At the PET-OMAD-S+D3(BJ) (machine-learned potential) level, H₂GaCl₅ (P1) shows a bulk modulus of 7 GPa.